Computed values

Q: What does r2SCAN meta-GGA give for Li2MgH4 (Imma)?
A: The magnetic moment per atom is 0.00 μB/atom.

Task: estimate the PBEsol+DMFT at 600 K, paramagnetic result for Li2FeBr4 (Cmmm).
Answer: max. local √⟨m_z²⟩ (DMFT) 3.88 μ_B, largest persistent on-site moment along one axis in the paramagnetic DMFT solution 3.9 μ_B and paramagnetic bandgap Eg calculated with DMFT 3.0 eV

Q: What does HSE06 hybrid DFT give for Na2C2O5 (C2)?
A: The heat of formation is -1.65 eV/atom.

Task: estimate the DD-r2SCANH with spin-orbit coupling result for Ra2HfO4 (I4/mmm).
Answer: lowest direct band-to-band transition energy minus band gap in DD-r2SCANH 0.03 eV

Task: estimate the r2SCAN meta-GGA result for CsRhF7 (C2/m).
Answer: magnetic moment per atom 0.33 μB/atom

Q: What does r2SCAN meta-GGA give for CaVMoO6 (Cm) (remark: the magnetic order is undecided)?
A: The magnetic moment per atom is 0.11 μB/atom.

Q: What does r2SCAN+U give for CoMnF6 (P-1)?
A: The cell volume per atom is 12.1 Å^3/atom.

Task: estimate the r2SCAN meta-GGA result for Li2Ca (Fddd).
Answer: crystal density 1.05 g/cc, decomposition energy (negative if stable) 65 meV atom⁻¹, cohesion energy 1.70 eV/atom and density of states at the Fermi energy 0.60 per eV per atom

Task: estimate the r2SCAN meta-GGA result for LiAgAl2S4 (I-4).
Answer: magnetic moment per atom 0.00 μB/atom

Task: estimate the HSE06 hybrid DFT result for LiTl2AlF6 (Fm-3m).
Answer: calculated lowest direct bandgap 5.51 eV

Q: What does DFT (PBE) give for HgV2O6 (I41)?
A: The crystal density is 1.30 g/cc, the decomposition energy (negative if stable) is 28 meV atom⁻¹ and the cohesion energy is 5.17 eV/atom.

Q: What does DFT (PBE) give for KCuMnS3 (Cmcm)?
A: The magnetic moment per atom is 0.00 μB/atom.